- adsorbed H2S on bare Nb(110), molecularly adsorbed at 0.81 per nm²: RPBE (remark: at best metastable, as a reacted form is lower in r2SCAN+rVV10) shortest interfacial S-Nb bond, adsorbate S to substrate Nb 2.57 Å